Calculated properties

Compound; System; Method; Remark; Thermochemical threshold energy at 0 K [eV]
the gas-phase ion-pair formation e⁻ + Si(OMe)2(OtBu) → Si(OMe)(OtBu)⁺ + OCH3⁻ + e⁻; -; ωB97M-V//ωB97X-D3(BJ); not checked against measurements; 9.44
gas-phase dissociative electron attachment e⁻ + Et2S2 → CH3CH2SSCH2⁻ + CH3; parent molecule: diethyl disulfide; r2SCAN-D4//ωB97X-D3(BJ); not checked against measurements; 1.66
dissociative electron ionisation of an isolated Cu(CO)3 molecule into Cu(CO)2⁺, neutral CO and 2 outgoing electrons; -; CCSD(T)//ωB97X-D3(BJ); not checked against measurements; 6.70
gas-phase dissociative ionization e⁻ + AlH(tBu) → Al(tBu)⁺ + H + 2 e⁻; -; CCSD(T)//ωB97X-D3(BJ); not checked against measurements; 9.08
gas-phase dissociative electron attachment e⁻ + InMe2Ph → InMePh + CH3⁻; -; PBE0-D3(BJ)//ωB97X-D3(BJ); not checked against measurements; 2.71
gas-phase dissociative ionization e⁻ + TiCp(OH)2 → TiCp(OH)⁺ + OH + 2 e⁻; -; ωB97M-V//ωB97X-D3(BJ); not checked against measurements; 10.89
gas-phase dissociative ionization e⁻ + Se(vinyl)Cl → SeCl + C2H3⁺ + 2 e⁻; -; PBE0-D3(BJ)//ωB97X-D3(BJ); not checked against measurements; 11.72
the gas-phase ion-pair formation e⁻ + SnH2(CF3) → SnH(CF3)⁺ + H⁻ + e⁻; -; r2SCAN-D4//ωB97X-D3(BJ); not checked against measurements; 10.11
gas-phase dissociative electron attachment e⁻ + benzotriazole → C6H4N3 (SMILES c1ccc2c(c1)[N]N=N2) + H⁻; -; r2SCAN-D4//ωB97X-D3(BJ); not checked against measurements; 3.65
gas-phase EI fragmentation pathway NbFCl + e⁻ → NbCl + F⁺ + 2e⁻; -; ωB97M-V//ωB97X-D3(BJ); not checked against measurements; 23.87
loss of O⁻ from TaO2H on gas-phase electron attachment to leave neutral Ta(O)H; -; B2GP-PLYP-D3(BJ)//ωB97X-D3(BJ); "not checked against measurements; a ground state's spin is unsure"; 6.02
CH3⁻ formation from CF3CH2CH3 by gas-phase DEA with loss of neutral CF3CH2; parent molecule: 1,1,1-trifluoropropane; CCSD(T)//ωB97X-D3(BJ); not checked against measurements; 3.92
gas-phase dissociative ionization e⁻ + Sn(OH)(Me-amd) → Sn(OH)⁺ + Me-amd + 2 e⁻; Me-amd: N,N'-dimethylacetamidinato; B2GP-PLYP-D3(BJ)//ωB97X-D3(BJ); not checked against measurements; 10.32
gas-phase dissociative ionization e⁻ + GaMe(OSiH3) → Ga(OSiH3)⁺ + CH3 + 2 e⁻; -; r2SCAN-D4//ωB97X-D3(BJ); not checked against measurements; 10.30
the gas-phase dissociative ionization e⁻ + Hf(OEt)3 → Hf(OEt)2 + OEt⁺ (rearranged) + 2 e⁻; -; B2GP-PLYP-D3(BJ)//ωB97X-D3(BJ); not checked against measurements; 11.18
gas-phase dissociative electron attachment e⁻ + Ir(acac)(CO) → Ir(CO) + acac⁻; acac: acetylacetonato; PBE0-D3(BJ)//ωB97X-D3(BJ); not checked against measurements; 0.89
gas-phase ion-pair formation e⁻ + ScH(vinyl)2 → Sc(vinyl)2⁺ + H⁻ + e⁻; -; PBE0-D3(BJ)//ωB97X-D3(BJ); not checked against measurements; 7.97
gas-phase dissociative electron attachment e⁻ + MoEt → Mo⁻ + C2H5; -; B2GP-PLYP-D3(BJ)//ωB97X-D3(BJ); not checked against measurements; 1.35
polar dissociation of an isolated TaOI2 molecule to TaOI⁺ and I⁻ by electron impact; -; B2GP-PLYP-D3(BJ)//ωB97X-D3(BJ); not checked against measurements; 8.57
gas-phase ion-pair formation e⁻ + CoCp(NH3) → CoCp⁻ + NH3⁺ + e⁻; -; B2GP-PLYP-D3(BJ)//ωB97X-D3(BJ); "not checked against measurements; a structure keeps a stray imaginary mode"; 10.66
the gas-phase dissociative electron attachment e⁻ + TiBr3 → TiBr2⁻ + Br; -; B2GP-PLYP-D3(BJ)//ωB97X-D3(BJ); "not checked against measurements; a ground state's spin is unsure"; 2.46
gas-phase ion-pair formation e⁻ + MgCl(NMe2) → MgCl⁺ + NMe2⁻ + e⁻; -; ωB97M-V//ωB97X-D3(BJ); not checked against measurements; 10.04
gas-phase dissociative electron attachment e⁻ + AsMe2 → AsMe + CH3⁻; -; PBE0-D3(BJ)//ωB97X-D3(BJ); not checked against measurements; 2.61
gas-phase EI fragmentation pathway LaOF + e⁻ → LaF + O⁺ + 2e⁻; -; B2GP-PLYP-D3(BJ)//ωB97X-D3(BJ); not checked against measurements; 20.92